DFT (PBEsol) gives In₃GaSb₄ (indium gallium antimonide) (space group Pm3̄m, cubic) (remark: doubtful: the cell and its end members may not have kept one structure) an energy of mixing from InSb and GaSb in the Fm-3m structure of 20.50 meV/atom.
LAK predicts that InGa₃Sb₄ (indium gallium antimonide) (space group Pm3̄m, cubic) (remark: doubtful: it includes the strain energy of another functional's geometry) has an energy of mixing from InSb and GaSb in the Fm-3m structure of 25.52 meV/atom.